DFT results

Q: What does PET-OMat-S (machine-learned potential) give for Sc2LaNi in P4mm?
A: The modulus of rigidity (Hill average) is 13.58 GPa, the modulus of elasticity (Hill average) is 37.46 GPa, the elastic stiffness coefficient c11 is 82.28 GPa, the elastic stiffness coefficient c12 is 33.79 GPa, the elastic stiffness coefficient c13 is 44.80 GPa and the elastic stiffness coefficient c33 is 56.61 GPa.